First-principles data

## RbLiCl2 (space group P4/nmm)
DFT (PBEsol) results
formation energy per atom: -1.9 eV atom⁻¹